According to LAK on r2SCAN geometries, an O atom (bonded to 1 In, 1 Ga and 1 Zn; 3.24 Å from the defect) at an O vacancy holding one H (charge -1; as H on metal; the missing O was bonded to 2 Ga and 1 Zn; nearest metals Ga at 1.9 Å, Zn at 2.5 Å, Ga at 2.9 Å, Ga at 3.1 Å and In at 3.6 Å) in amorphous InGaZnO4 (remark: such values missed their lab check; a learned potential made the glass; metals trap two of the electrons, and in HSE06 such forms are almost never as stable as charge +1; includes a lasting rearrangement of the glass) has an electric quadrupole coupling constant C_Q of the O-17 nucleus of 5.77 MHz. According to LAK on r2SCAN geometries, an O atom (bonded to 1 Ga and 2 Zn; 3.67 Å from the defect) at an O vacancy (charge +2; the missing O was bonded to 1 Ga and 3 Zn; nearest metals Zn at 2.3 Å, Zn at 2.4 Å, Ga at 2.7 Å, Zn at 2.7 Å and Zn at 3.2 Å) in amorphous gallium-zinc oxide (1:5 Ga:Zn) (remark: such values missed their lab check; a learned potential made the glass) has an electric quadrupole coupling constant C_Q of the O-17 nucleus of -4.69 MHz. According to HSE06 on r2SCAN geometries, an O atom (bonded to 4 In; 3.74 Å from the defect) at interstitial H (charge +1; as a hydroxyl; nearest metals In at 2.6 Å, In at 2.6 Å, In at 3.0 Å, In at 3.1 Å and In at 3.2 Å) in amorphous phase of In-Ga-Zn-O with 10:1:1 cation stoichiometry (remark: such values missed their lab check; a learned potential made the glass; includes a lasting rearrangement of the glass) has an electric quadrupole coupling constant C_Q of the O-17 nucleus of 1.18 MHz. According to HSE06 on r2SCAN geometries, an O atom (bonded to 1 In and 3 Zn; 2.95 Å from the defect) at interstitial H (charge -1; as a hydroxyl; nearest metals Zn at 2.3 Å, Zn at 2.4 Å, Ga at 2.5 Å, In at 2.7 Å and In at 3.0 Å) in amorphous In-Ga-Zn oxide (In:Ga:Zn = 1:2:1) (remark: such values missed their lab check; a learned potential made the glass; metals trap two of the electrons, and in HSE06 such forms are almost never as stable as charge +1) has an electric quadrupole coupling constant C_Q of the O-17 nucleus of -1.51 MHz. At the HSE06 on r2SCAN geometries level, an O atom (bonded to 3 In and 1 Zn; 3.54 Å from the defect) at interstitial H (charge -1; as a hydroxyl; nearest metals Zn at 2.4 Å, Zn at 2.4 Å, Ga at 2.5 Å, Zn at 2.6 Å and Ga at 2.8 Å) in amorphous In-Ga-Zn oxide (In:Ga:Zn = 4:2:3) (remark: such values missed their lab check; a learned potential made the glass; it may ionize in a larger cell; metals trap two of the electrons, and in HSE06 such forms are almost never as stable as charge +1) shows an electric quadrupole coupling constant C_Q of the O-17 nucleus of -1.34 MHz. According to r²SCAN, an O atom (bonded to 3 In and 1 Zn; 2.80 Å from the defect) at interstitial H (charge -1; as a hydroxyl; nearest metals Zn at 2.6 Å, In at 2.7 Å, In at 2.7 Å, In at 2.8 Å and Zn at 3.0 Å) in amorphous phase of In-Ga-Zn-O with 2:1:2 cation stoichiometry (remark: such values missed their lab check; a learned potential made the glass; metals trap two of the electrons, and in HSE06 such forms are almost never as stable as charge +1; includes a lasting rearrangement of the glass) has an electric quadrupole coupling constant C_Q of the O-17 nucleus of 2.74 MHz and a quadrupolar asymmetry of 0.37. According to LAK on r2SCAN geometries, an O atom (bonded to 3 In and 1 Ga; 2.89 Å from the defect) at an O vacancy (charge 0; the missing O was bonded to 3 In; nearest metals In at 1.9 Å, In at 1.9 Å, In at 2.0 Å, Ga at 3.5 Å and In at 3.8 Å) in amorphous In-Ga-Zn oxide (In:Ga:Zn = 3:1:1) (remark: such values missed their lab check; a learned potential made the glass) has an electric quadrupole coupling constant C_Q of the O-17 nucleus of 2.27 MHz. At the r²SCAN level, an O atom (bonded to 4 Zn; 3.08 Å from the defect) at interstitial H (charge -1; as a hydroxyl; nearest metals Zn at 2.4 Å, Zn at 2.7 Å, In at 2.7 Å, In at 2.7 Å and In at 2.8 Å) in amorphous In-Ga-Zn oxide (In:Ga:Zn = 1:3:6) (remark: such values missed their lab check; a learned potential made the glass; metals trap two of the electrons, and in HSE06 such forms are almost never as stable as charge +1; includes a lasting rearrangement of the glass) shows an electric quadrupole coupling constant C_Q of the O-17 nucleus of -1.49 MHz and a quadrupolar asymmetry of 0.18. At the HSE06 on r2SCAN geometries level, an O atom (bonded to 3 In and 1 Zn at 1.91 to 2.26 Å) in amorphous In-Zn oxide (In:Zn = 1:1) (defect-free, quenched sample 4) (remark: such values missed their lab check; a learned potential made the glass) shows an electric quadrupole coupling constant C_Q of the O-17 nucleus of 2.08 MHz. According to r²SCAN, an O atom (bonded to 2 In, 1 Ga and 1 Zn at 1.96 to 2.19 Å) in amorphous phase of In-Ga-Zn-O with 3:2:1 cation stoichiometry (defect-free, melt-quenched sample 2) (remark: such values missed their lab check; a learned potential made the glass) has an electric quadrupole coupling constant C_Q of the O-17 nucleus of 1.85 MHz and a quadrupolar asymmetry of 0.69. According to r²SCAN, an O atom (bonded to 3 Ga; 3.75 Å from the defect) at interstitial H (charge +1; as a hydroxyl; nearest metals Ga at 2.4 Å, Zn at 2.5 Å, Zn at 2.5 Å, Ga at 2.7 Å and Ga at 2.8 Å) in amorphous gallium-zinc oxide (2:1 Ga:Zn) (remark: such values missed their lab check; a learned potential made the glass) has an electric quadrupole coupling constant C_Q of the O-17 nucleus of 6.09 MHz and a quadrupolar asymmetry of 0.13. At the r²SCAN level, an O atom (bonded to 2 In and 1 Ga at 1.86 to 2.24 Å) in amorphous indium-gallium oxide (1:1 In:Ga) (defect-free, melt-quenched sample 3) (remark: such values missed their lab check; a learned potential made the glass) shows an electric quadrupole coupling constant C_Q of the O-17 nucleus of 5.63 MHz and a quadrupolar asymmetry of 0.17. At the LAK on r2SCAN geometries level, an O atom (bonded to 3 In and 1 Zn; 1.97 Å from the defect) at an O vacancy (charge +2; the missing O was bonded to 3 In and 1 Zn; nearest metals Zn at 1.9 Å, In at 2.1 Å, In at 2.4 Å, In at 2.9 Å and In at 3.3 Å) in amorphous indium-zinc oxide (2:1 In:Zn) (remark: such values missed their lab check; a learned potential made the glass; includes a lasting rearrangement of the glass) shows an electric quadrupole coupling constant C_Q of the O-17 nucleus of -2.85 MHz. According to r²SCAN, an O atom (bonded to 1 In, 1 Ga and 1 Zn at 1.81 to 2.13 Å) in amorphous phase of In-Ga-Zn-O with 1:1:2 cation stoichiometry (defect-free, melt-quenched sample 2) (remark: such values missed their lab check; a learned potential made the glass) has an electric quadrupole coupling constant C_Q of the O-17 nucleus of 4.06 MHz and a quadrupolar asymmetry of 0.65. According to HSE06 on r2SCAN geometries, an O atom (bonded to 3 In; 2.96 Å from the defect) at interstitial H (charge +1; as a hydroxyl; nearest metals In at 2.9 Å, In at 2.9 Å, In at 2.9 Å, In at 3.1 Å and In at 3.1 Å) in amorphous In$_{2}$O$_{3}$ (a-In$_{2}$O$_{3}$) (remark: such values missed their lab check; a learned potential made the glass) has an electric quadrupole coupling constant C_Q of the O-17 nucleus of 6.15 MHz. At the LAK on r2SCAN geometries level, an O atom (bonded to 4 Zn; 3.15 Å from the defect) at an O vacancy holding two H (charge +2; as one H on metal and a hydroxyl; the missing O was bonded to 2 Ga and 1 Zn; nearest metals Ga at 1.8 Å, Ga at 1.9 Å, Zn at 2.3 Å, Zn at 2.7 Å and Zn at 3.6 Å) in amorphous gallium-zinc oxide (1:2 Ga:Zn) (remark: such values missed their lab check; a learned potential made the glass) shows an electric quadrupole coupling constant C_Q of the O-17 nucleus of -1.90 MHz. At the LAK on r2SCAN geometries level, an O atom (bonded to 3 Ga at 1.83 to 2.08 Å) in amorphous indium-gallium oxide (1:2 In:Ga) (defect-free, melt-quenched sample 2) (remark: such values missed their lab check; a learned potential made the glass) shows an electric quadrupole coupling constant C_Q of the O-17 nucleus of 3.74 MHz. At the HSE06 on r2SCAN geometries level, an O atom (bonded to 2 Ga and 1 Zn at 1.80 to 2.18 Å) in amorphous In-Ga-Zn oxide (In:Ga:Zn = 1:3:2) (defect-free, quenched sample 4) (remark: such values missed their lab check; a learned potential made the glass) shows an electric quadrupole coupling constant C_Q of the O-17 nucleus of 3.65 MHz. According to r²SCAN, an O atom (bonded to 1 In, 1 Ga and 1 Zn; 3.83 Å from the defect) at an O vacancy holding one H (charge -1; as H on metal; the missing O was bonded to 3 In and 1 Zn; nearest metals Zn at 1.7 Å, In at 2.1 Å, In at 2.4 Å, In at 2.5 Å and In at 3.5 Å) in amorphous phase of In-Ga-Zn-O with 3:1:2 cation stoichiometry (remark: such values missed their lab check; a learned potential made the glass; it may ionize in a larger cell; metals trap two of the electrons, and in HSE06 such forms are almost never as stable as charge +1; the sign means little, as η is near 1) has an electric quadrupole coupling constant C_Q of the O-17 nucleus of 4.91 MHz and a quadrupolar asymmetry of 0.94. At the LAK on r2SCAN geometries level, an O atom (bonded to 3 Ga; 2.93 Å from the defect) at interstitial H (charge +1; as a hydroxyl; nearest metals Ga at 2.4 Å, Ga at 2.5 Å, Ga at 2.7 Å, Ga at 3.1 Å and Ga at 3.3 Å) in amorphous Ga$_{2}$O$_{3}$ (a-Ga$_{2}$O$_{3}$) (remark: such values missed their lab check; a learned potential made the glass; includes a lasting rearrangement of the glass) shows an electric quadrupole coupling constant C_Q of the O-17 nucleus of 5.61 MHz. According to r²SCAN, an O atom (bonded to 2 In and 1 Ga; 2.67 Å from the defect) at interstitial H (charge -1; as H on metal; nearest metals In at 1.8 Å, In at 1.9 Å, Ga at 2.8 Å, Ga at 3.0 Å and Ga at 3.7 Å) in amorphous indium-gallium oxide (3:1 In:Ga) (remark: such values missed their lab check; a learned potential made the glass; usually not the lowest form at this charge) has an electric quadrupole coupling constant C_Q of the O-17 nucleus of 5.26 MHz and a quadrupolar asymmetry of 0.83. At the r²SCAN level, an O atom (bonded to 1 In and 3 Zn; 3.24 Å from the defect) at interstitial H (charge -1; as H on metal; nearest metals In at 1.8 Å, In at 2.5 Å, In at 2.9 Å, In at 3.2 Å and Zn at 3.3 Å) in amorphous phase of In-Ga-Zn-O with 2:1:3 cation stoichiometry (remark: such values missed their lab check; a learned potential made the glass; usually not the lowest form at this charge) shows an electric quadrupole coupling constant C_Q of the O-17 nucleus of -2.15 MHz and a quadrupolar asymmetry of 0.41. At the HSE06 on r2SCAN geometries level, an O atom (bonded to 1 In, 1 Ga and 2 Zn; to 1 In and 3 Zn without the defect; 2.70 Å from the defect) at an O vacancy (charge +2; the missing O was bonded to 1 In, 1 Ga and 2 Zn; nearest metals Ga at 2.0 Å, Zn at 2.1 Å, Zn at 2.6 Å, In at 2.7 Å and Zn at 3.2 Å) in amorphous In-Ga-Zn oxide (In:Ga:Zn = 1:1:4) (remark: such values missed their lab check; a learned potential made the glass; includes a lasting rearrangement of the glass) shows an electric quadrupole coupling constant C_Q of the O-17 nucleus of 3.60 MHz. At the LAK on r2SCAN geometries level, an O atom (bonded to 3 In and 1 Ga; 2.49 Å from the defect) at interstitial H (charge +1; as a hydroxyl; nearest metals In at 2.4 Å, In at 2.5 Å, Ga at 2.6 Å, In at 2.8 Å and In at 3.0 Å) in amorphous phase of In-Ga-Zn-O with 2:1:1 cation stoichiometry (remark: such values missed their lab check; a learned potential made the glass) shows an electric quadrupole coupling constant C_Q of the O-17 nucleus of -3.28 MHz.